HfVGa (P4/nmm, #129) / GGA-PBEsol / volume per atom: 16.4 Å³/atom
Hf₂Ti₂SnS₁₀, As-for-S substitution (AsS) (next to 1 Sn and 2 Ti) in a sheet, 1 of 30 replaced / r2SCAN+rVV10 (remark: doubtful) / substitution energy: 2.64 eV